DFT results

Crystal & Space group & Case & Method & Remark & Result \\
\hline
hydroxylated m-HfO₂(1̄11) with terminal and bridging OH coverages of 2.3 and 2.3 nm⁻² & - & surface Hf atom (bonded to 6 O, and to O of the adsorbate; 1.9 Å below the adsorbate-free surface's top heavy atom; one of 2 alike) beside the adsorbed product of the step Fe(CO)5 → Fe(CO)4* + CO, coverage 0.76 per nm² & r²SCAN ΔSCF on r²SCAN+rVV10 geometries & its lab check passed, but had no case like this; its calibration, in a metal, may not carry over; the product may have lower forms; less sure, as electrons probably drifted into a level that the hole pulls down; less sure for a transition metal in a compound & BE(Hf 4f7/2) relative to E_vac of the surface prior to adsorption (single-line experimental calibration) 21.55 eV \\
AlH(CH₃)₂ on NiAl(110) (Al/Ni termination) precovered by 1,4-diisopropyl-1,4-diazabutadiene at 1.2 per nm² & - & 1.64 nm² cell, iPr-dad: 1,4-diisopropyl-1,4-diazabutadiene & rev-vdW-DF2 & - & shortest interfacial Al–Ni bond, adsorbate Al to surface Ni 2.53 angstrom; nearest-neighbour distance from adsorbate Al to surface Al 2.92 angstrom; shortest interfacial H–Ni bond, adsorbate H to surface Ni 1.55 angstrom; Al-C bond length of the adsorbed species 2.00 angstrom; Al-H bond length of the adsorbed species 1.90 angstrom \\
WN (tungsten mononitride) & Pm3̄m, #221 & Ge-for-N substitution (Ge_N) & r2SCAN & not checked against measurements & E_sol(Ge) vs. bulk Ge and N₂ 4.97 eV \\
BF₃ on the clean bixbyite In₂O₃(111) surface & - & coverage 0.56 per nm², intact & rev-vdW-DF2//r²SCAN+rVV10 & not checked against measurements & ΔE_ads (negative means binding) -1.65 eV \\
short-circuited TiN(111)/ZrO₂(001)/TiN(111) capacitor with a polar Pca2_1 film and Ti-terminated electrodes & - & 8 cation planes thick, rock-salt TiN strained to fit the film, abrupt single-domain model, polarization counted from cubic fluorite, with 1/2 O added for each outermost cation at its top interface, at the bottom electrode & RPBE on r²SCAN+rVV10 geometries & the same calculation in r2SCAN+rVV10 missed its lab check; a band edge is near the Fermi level in r2SCAN+rVV10, so carriers may spill into the film; electrons in the film probably pin an interface's barrier; includes any change in the interface's bonding & n-type Schottky barrier for P away from the electrode relative to P toward it 0.59 eV \\
diamond-cubic Ge & Fd-3m & interstitial Fe, at the measured lattice, charge +1, spin 3/2, about C3v symmetry, nucleus: Ge with 4 Ge at 2.43 to 2.44 Å, 4.99 Å from the atom with the most spin & HSE06 & the isotropic part lacks core polarization & germanium-73 hyperfine tensor eigenvalue closest to zero -1.96 MHz; ⁷³Ge principal hyperfine coupling constant of intermediate magnitude -1.96 MHz; principal component of A(⁷³Ge) with the largest absolute value -2.94 MHz \\
Ru diffusion along the symmetrical [11̄0] tilt boundary (Σ = 3, (112) boundary plane) in face-centred cubic Cu & - & - & RPBE & the same calculation in r2SCAN missed its lab check & energy of substitutional Ru relative to the lowest-energy Ru configuration there 0.00 eV; excess energy of the Ru_Cu–V_Cu defect complex over the most favorable Ru state there 0.66 eV; relative energy of the Ru interstitial or interstitialcy, referenced to the most stable Ru state there 1.11 eV \\
Hf(NMe2)4 adsorbed on AlN(10-10), with one OH on each top Al and one H on each top N & - & coverage 1.08 per nm², intact & HSE06-D3//r²SCAN+rVV10 & not checked against measurements; the surface is metastable, as it has a lower form; at best metastable, as a reacted form is lower in r2SCAN+rVV10 & ΔE_ads (negative means binding) -1.40 eV \\
bare 2×1-reconstructed diamond(100), dimers symmetric, following chlorine adsorption to 7.9 × 10¹⁴ cm⁻² & - & removal of one surface atom as CCl(g), 1.01 nm² cell & HSE06//r²SCAN+rVV10 & not checked against measurements; an upper bound; r2SCAN+rVV10's magnetism here may be an artefact & energy cost of removal at the easiest site found, with any ligands abstracted from the surface 8.15 eV \\
CdF2(111) & - & reaction Cd* + F* + Si(CH3)3(OCH3)(g) → Cd(OCH3)* + SiF(CH3)3(g) at a top Cd atom (originally bonded to 7 F), 1.50 nm² cell & HSE06-D3(BJ)//r²SCAN+rVV10 & not checked against measurements; a state may be metastable & energy change on ligand uptake -0.26 eV \\
clean β-Si₃N₄(0001) surface & - & F atom (in F3W; bonded to W; one of 2 alike) of the adsorbed product of the step WF5* → WF4* + F* (earlier: WF6 dissociates at its bond to F), coverage 0.67 per nm² & PBEsol ΔSCF on r²SCAN+rVV10 geometries & its lab check passed, but had no case like this; the surface is metastable, as it has a lower form; the product may have lower forms; less sure, as electrons probably drifted into a level that the hole pulls down & BE(F 1s) relative to E_vac of the surface prior to adsorption (single-line experimental calibration) 689.80 eV \\
cubic Y2O3 & Ia-3 & Zn on Y's site, charge 0, spin 1/2, on the Y site with 6 O at a mean 2.28 Å, about C1 symmetry, nucleus: O with 1 Zn at 2.21 Å and 3 Y at 2.26 to 2.35 Å, 3.08 Å from the atom with the most spin, mean of 2 alike & r²SCAN on HSE06 geometries & a lower, rearranged state exists & oxygen-17 quadrupole coupling constant (QCC) -2.95 MHz; N↑ − N↓ in the atom's Voronoi cell 0.039 electrons \\
TiSi₂ (titanium disilicide) & Fddd, #70 & self-supporting film (orientation (001), thickness 2.98 nm), with a the shortest axis and c the longest, 14 atomic layers, with 5.1 N atoms/nm² adsorbed in an ordered layer on the top face & r2SCAN & this method missed its lab check on elements' work functions; magnetic here, unlike the bulk, perhaps spuriously & work function Φ averaged over both faces 3.98 eV \\
the reaction SiF2I2* → SiFI2* + F* on Si-terminated HfSi(210) (axes b < c < a) & - & - & rev-vdW-DF2 & this method missed its lab check; it probably has a faster way to split & TS energy vs. gas-phase reactant -1.19 eV \\
amorphous indium-zinc oxide (1:5 In:Zn) & - & O atom (neighbours Zn at 1.90 Å (which has 3 O), Zn at 2.02 Å (4 O), Zn at 2.09 Å (4 O), In at 2.24 Å (5 O); 2.25 Å from the defect) at an O vacancy holding one H (charge +1; as H on metal; the missing O was bonded to 4 Zn; nearest metals Zn at 1.9 Å, Zn at 2.0 Å, Zn at 2.1 Å, Zn at 2.1 Å and Zn at 3.5 Å) & HSE06 ΔSCF on r²SCAN geometries & not checked against measurements; a learned potential made the glass; without the cell's charged background, about 0.2 eV higher per unit of positive charge & EB(O 1s) − ⟨EB(O 1s, defect-free film)⟩ 0.26 eV \\
rock salt Al0.67Sc0.33N with Hf on 2.08% of the cation sites and C on 2.08% of the anion sites & - & stress-free, one quasi-random Al31Sc16HfCN47 cell & r²SCAN+rVV10 & - & effective coordination number of N 5.8; mean bond length around N 2.102 angstrom; effective coordination number of C 5.9; mean bond length around C 2.103 angstrom \\
rutile germanium oxide & - & Al interstitial (Alᵢ), charge +3, no free-carrier scattering, 1e20 defects/cm³ & PBEsol (partly with r²SCAN force constants) + T-matrix and Boltzmann transport & the same calculation in r2SCAN missed its lab check on dopants that give free carriers; the defect's scattering is probably a little low & average phonon-defect scattering rate at 1.5 THz 4.4 ns⁻¹; average phonon-defect scattering rate at 2 THz 15 ns⁻¹; average phonon-defect scattering rate at 3 THz 94 ns⁻¹; average phonon-defect scattering rate at 4 THz 250 ns⁻¹; average phonon-defect scattering rate at 6 THz 150 ns⁻¹; average phonon-defect scattering rate at 8 THz 160 ns⁻¹ \\
amorphous gallium-zinc oxide (2:1 Ga:Zn) & - & Zn atom (neighbours O at 1.87, 1.92 and 1.93 Å; nearest metal Ga at 3.01 Å; 2.61 Å from the defect) at an O vacancy (charge +2; the missing O was bonded to 2 Ga and 1 Zn; nearest metals Zn at 2.6 Å, Zn at 3.0 Å, Ga at 3.1 Å, Ga at 3.2 Å and Ga at 3.6 Å) & HSE06 ΔSCF on r²SCAN geometries & not checked against measurements; a learned potential made the glass; without the cell's charged background, about 0.2 eV higher per unit of positive charge & EB(Zn 2p) − ⟨EB(Zn 2p, defect-free film)⟩ 1.12 eV \\
MgSe₄Zn₃ & P4̄3m, #215 & Ru interstitial (Ruᵢ), an ordered alloy & r²SCAN with HSE06 band edges & a lower state may be missing; less sure for a partly filled d or f shell; the host's gap may be too narrow & (2+/+) CTL above the VBM 1.08 eV; (2+/+) CTL below the CBM 1.56 eV; (+/0) CTL above the VBM 1.68 eV; (+/0) CTL below the CBM 0.96 eV \\
Si (elemental silicon) & - & Al-Te pair (Al_Si–Te_Si), charge 0, spin 1/2, about C3v symmetry & r²SCAN on HSE06 geometries & the cell is far too small for this state & total aluminum spin population 0.01 electrons; total silicon spin population 0.96 electrons; total tellurium spin population 0.02 electrons \\
interstitial F in amorphous In-Ga-Zn oxide (In:Ga:Zn = 4:1:1) & - & - & HSE06 (relaxed in HSE06) & a learned potential made the glass; not checked against measurements; a lower hop is often missed; one hop doesn't show how mobile it is & σ(Ea) over sites, lowest single hop of F, q = -1 0.45 eV \\
Au₂InLu₂ & P4/mbm, #127 & - & PBEsol & not checked against measurements; the lattice has imaginary phonons at 295 K in one or more functionals & total Fermi surface area, summed over both spins 19.2 Å⁻²; average Fermi velocity 5.90 ×10⁵ m/s; density of states at the Fermi level 0.516 states/(eV atom) \\
Ga₂O₃ in the amorphous state & - & O atom (bonded to 3 Ga; 3.29 Å from the defect) at an O vacancy holding one H (charge -1; as H on metal; the missing O was bonded to 3 Ga; nearest metals Ga at 1.4 Å, Ga at 1.7 Å, Ga at 2.1 Å, Ga at 3.1 Å and Ga at 3.5 Å) & r2SCAN & not checked against measurements; a learned potential made the glass; metals trap two of the electrons; without the cell's charged background, about 0.2 eV higher per unit of positive charge; with the core hole its sign may differ & initial-state O 1s core-level binding energy shift relative to the O average in the defect-free film 0.20 eV; initial-state O 1s core-level binding energy shift relative to the same atom in the defect-free structure 0.01 eV \\
SiMe3(NMe2) adsorbed on fluorinated wurtzite ZnO(0001), with 5.6 bridging F per nm² & - & coverage 0.92 per nm², intact & HSE06-D3//r²SCAN+rVV10 & not checked against measurements; the slab has an unscreened polarization field; a bond of the surface opens & ΔE_ads (negative means binding) -1.50 eV \\
cleavage of CH₂CCH₂* into CH₂CCH* and H* on Al/Cu-terminated η2-CuAl(001) (setting with b shortest and a longest) & - & - & r²SCAN+rVV10//rev-vdW-DF2 & the same calculation in rev-vdW-DF2 missed its lab check & barrier height from the adsorbed reactant to the transition state 1.82 eV; TS energy vs. gas-phase reactant -0.64 eV \\
TiN(111) slab capped by a complete layer of NH in place of the next N plane & - & Hf atom (bonded to 4 I, and to 3 N of the surface) of intact adsorbed HfI4, coverage 1.08 per nm² & r²SCAN+rVV10 & an idealized termination & minimum bond distance r_min(Hf–I) 2.93 angstrom; distance from Hf to its farthest bonded I neighbor 3.03 angstrom; shortest Hf–N bond length to the surface 2.24 angstrom; longest Hf–N bond length to the surface 2.34 angstrom; vertical position with respect to the top non-H surface atom prior to adsorption 1.7 angstrom \\
a single Ru adatom at an A step (with a square microfacet), with Ni in every third site of its edge, of Ru(0001) & - & - & transition-state theory on RPBE with PBEsol's prefactor & the same calculation in r2SCAN+rVV10 missed its lab check on barriers; functionals disagree on its spin; the added element's arrangement is assumed & single-path hop rate of a step-attached adatom along the step foot at 25 °C 1.7e-10 s⁻¹; single-path hop rate of a step-attached adatom along the step foot at 100 °C 6.3e-06 s⁻¹; single-path hop rate of a step-attached adatom along the step foot at 250 °C 1.0 s⁻¹; single-path hop rate of a step-attached adatom along the step foot at 400 °C 770 s⁻¹ \\
the aqueous cleavage of the Si-Si bond of SiF3-SiH2OH (a cluster model of silicon) by HF & - & 3 further explicit waters, etchant at 1 mol/L, associative path & ωB97M-V/SMD//B3LYP-D4 & this method missed its lab check & gas-phase ΔEel part of the activation Gibbs energy at 25 °C 124.7 kJ/mol; solvation part of ΔG_act (continuum model, T = 25 °C) -41.7 kJ/mol; zero-point correction to the Gibbs free energy barrier at 25 °C -1.6 kJ/mol; thermal enthalpy term ΔH‡_therm of the Gibbs energy of activation at 25 °C -1.4 kJ/mol; -TΔS term in the Gibbs free energy barrier at 25 °C 3.1 kJ/mol \\
rhodium (111) surface, bare before adsorption, with 4.0 × 10¹⁴ F atoms/cm² adsorbed & - & 0.75 nm² cell & RPBE//r²SCAN+rVV10 & r2SCAN+rVV10 missed its lab check on level shifts; r2SCAN+rVV10's magnetism here may be an artefact & work function (WF) 5.58 eV; Φ(modified) − Φ(unmodified) 0.59 eV \\
one HF molecule on free-standing monolayer h-BN with a triangular 16-atom hole (ten B and six N) whose 12 rim atoms are replaced by O & - & the relaxed defect's two sides differ, and one is called the upper & rev-vdW-DF2 on r²SCAN+rVV10 geometries & r2SCAN+rVV10 missed its lab check on the few such cases measured; partly strain, at r2SCAN+rVV10's lattice constant & Eb for crossing the sheet from the upper-side physisorption well 0.109 eV \\
a 3-atom Fe cluster on bare RuO2(110) & - & lowest form found, unreacted with the surface & RPBE & the same calculation in r2SCAN+rVV10 missed its lab check; rests on an intact structure that is metastable against reacting with the surface; the slab's magnetism may be an artefact & cluster binding energy per atom vs. separated adatoms on the surface (positive = bound) 0.09 eV; reaction energy for cluster(N) → cluster(N−1) + isolated adatom, all adsorbed 0.38 eV; formation energy per metal atom (reference: bulk metal) 0.84 eV; binding energy per atom relative to free atoms (positive = bound) 3.43 eV \\
monoclinic zirconium oxide & P2₁/c, #14 & C-La pair (C_O–La_Zr), charge +3, on the O site with 3 Zr at 2.05 to 2.16 Å, atom: O with 1 C at 1.32 Å, 2 Zr at 2.30 to 2.32 Å and 1 La at 2.46 Å, 1.3 Å from the defect & HSE06 ΔSCF on r²SCAN geometries & such values missed their lab check & O 1s XPS chemical shift vs. the equivalent site in the defect-free crystal 3.54 eV; O 1s core-level binding energy shift relative to the average over O sites in the perfect crystal 3.29 eV \\